First-principles data

- rearranged bare-surface C54-TiSi2(001) with 3.8 Br atoms per nm² adsorbed, reaction 1/2 Br2(g) → Br(surface), 1.57 nm² cell: r2SCAN+rVV10 (remark: not checked against measurements; a rebuilt layer, which a real surface needn't reach) coverage-averaged reaction energy, 0 → this coverage -2.46 eV, mean energy change of the reaction on going from 0.6 nm⁻² to this coverage -2.45 eV
- amorphous SiO2 with 4.1 OH/nm², band of the O-H stretch of weakly hydrogen-bonded OH bonded to Hf and Si (one mode per cell) at the reacting site before the step O-H* + (O)2HfCl2* → (O)3HfCl* + HCl (earlier: HfCl4 binds at O-H and loses Cl as HCl, then the grafted group loses Cl as HCl to another O-H), 1.5 nm² cell: DFT (PBEsol) (remark: one small patch, and a learned potential made the glass) average length of the bonds undergoing the stretching vibration 0.986 Å
- gas-phase protolysis Ni(CH2CHCH2)Cp + HBr → NiCpBr + CH3CHCH2: PBE0-D3(BJ)//ωB97X-D3(BJ) (remark: the same calculation in ωB97M-V missed its lab check on activation energies) activation enthalpy at 298 K relative to the separated reactants on the triplet surface 55.0 kJ/mol
- amorphous In-Ga-Zn-O (In:Ga:Zn = 3:1:2), 12 O atoms (those within 4 Å of the defect) at interstitial H (charge -1; as H on metal; nearest metals Zn at 1.7 Å, In at 1.9 Å, In at 2.2 Å, In at 2.8 Å and In at 3.2 Å): r2SCAN meta-GGA (remark: not checked against measurements; a learned potential made the glass; usually not the lowest form at this charge; without the cell's charged background, about 0.2 eV higher per unit of positive charge) initial-state ⟨EB(defect) − EB(no defect)⟩ for the O 1s level of the same atoms -0.05 eV